Simulation summary

Compound & Space group & Method & Result & measured \\
\hline
Y$_{4}$Te$_{3}$I & Cmmm & r2SCAN+rVV10 & density 6.04 g/cm³; decomposition energy ΔE$_{d}$ (compound minus competing phases) 143 meV/atom; atomization energy per atom 4.60 eV/atom; electronic density of states at the Fermi level N(E$_{F}$) 0.54 per eV per atom & - \\
PdSe & P42/m & hybrid DFT (HSE06) & computed E$_{gap}$ 0.33 eV & band gap = 0.2 eV (B34, polycrystal, thermal gap, n-type) \\
β-iron monoboride & - & DFT (r2SCAN) & net spin moment 0.00 μB/atom & saturation moment per atom = 0.56 μB (extrapolated to 0 K) \\
BaPbMnReO$_{6}$ & Imm2 & DFT (r2SCAN) & shear modulus G 43 GPa; elastic modulus (E) 111 GPa & - \\